DFT results

Compound	Space group	Functional	Remark	Energy of mixing from BeCd3Te4 and BeMg3Te4 in the Cm structure [meV/atom]
BeMgCd2Te4	Cm, #8	r2SCAN+D4+SOC	doubtful: it includes the strain energy of another functional's geometry	4.481